First-principles data

Calculations on Mg$_{3}$Cd$_{5}$Te$_{8}$ (Amm2, no. 38) (Amm2 ordering, 38% unlike pairs) with LDA yield a total energy with respect to the Amm2 configuration with 54% unlike-atom pairs of -0.632 meV per atom.